compound, method, work of separation [J/m²], work of adhesion Wad (at most 2γ_metal) [J/m²], Young's contact angle [°], equilibrium interface separation deq [angstrom]
tungsten monoboride (112) (α-MoB structure) covered by copper (001), r2SCAN+rVV10, 3.64, 3.64, 37, 1.61